Calculated properties

Calculations on tetrakis(dimethylamido)hafnium adsorbed on a full inhibitor layer of acetylacetone (enol) (bound by Hacac → C5H7O2* + H*; 2.6 per nm²) on bare C54-phase TiSi2(001) (1.57 nm² cell, gas at 10 Pa) with transition-state theory on rev-vdW-DF2//r2SCAN+rVV10 (remark: not checked against measurements; the slab has a lower form; with estimated vibrations) yield a log10 of the equilibrium site occupancy (fraction of sites) by the intact molecule at 250 °C, neglecting reactions of -10.3.

Calculations on dissociative electron ionisation of isolated Mo(CO)2(NO) (products: Mo(CO)(NO), CO⁺, 2 e⁻) with CCSD(T)//ωB97X-D3(BJ) (remark: not checked against measurements; some of this molecule's thresholds have a large triples correction; spin-contaminated; a ground state's spin is unsure) yield a thermochemical onset at 0 K of 15.53 eV.

With rev-vdW-DF2, we obtain for an ordered monolayer of the thiol C11H25NS (R-SH → RS* + ½ H2, R = 11-aminoundecyl) on Ru(0001) (clean surface) (3.97 molecules per nm², 1 per cell) (remark: this kind of calculation missed its lab check) a height of the monolayer's topmost atom above that of the uncoated surface, excluding hydrogen atoms of 12.5 Å.

Calculations on pseudomorphic Ni on Ir(111) with r2SCAN+rVV10 yield a misfit strain εm of the film, referenced to its own fcc (111) (tensile positive) of 10.6 %.

Calculations on atomic oxygen adsorbed on the (111) surface of cubic nickel (Ni) (Fm-3m) (unreconstructed, with the A step (close-packed, with a square microfacet), on the vicinal (557) surface with terraces 12.0 Å wide, one O per 7.3 Å of step, with O in the terrace's middle, in an hcp hollow, bonded to 3 Ni of the terrace) with DFT-PBEsol (remark: not checked against measurements) yield an energy relative to the most stable terrace site of 0.13 eV.

With HSE06 (partly with r2SCAN force constants) + T-matrix and Boltzmann transport, we obtain for H on the P site (HP) in B3 aluminum phosphide (neutral, H relaxed off the site, like an interstitial beside a vacancy, 1e20 defects/cm³) (remark: the same calculation in r2SCAN missed its lab check) a LTC at 300 K with the defect modelled solely by its mass difference ΔM of 81.0 W m-1 K-1 and a phonon thermal conductivity at 300 K with defect-induced force-constant changes but no mass difference of 37.0 W m-1 K-1.

Calculations on the pre-reaction adduct of MoO2Br2 with the NHSiH2NHSiH2 ring en route to MoO2(NHSiH2NHSiH2Br)Br in the gas phase (singlet; second reactant: a molecular model of a silazane ring of two Si; surface modeled: silicon nitride) with ωB97M-V//ωB97X-D3(BJ) (remark: not checked against measurements; a structure keeps a stray imaginary mode) yield a H(298 K) − ΣH(free reactants, 298 K) of -56.0 kJ mol⁻¹.

With r2SCAN with semicore states, we obtain for an O atom (bonded to 1 In, 1 Ga and 1 Zn at 1.82 to 2.05 Å) in low-density a-InGaZnO4 model with ρ = 5.53 g·cm⁻³ (defect-free, quenched sample 4) (remark: such values missed their lab check; a learned potential made the glass) a ¹⁷O quadrupole coupling constant (C_Q) of 3.96 MHz.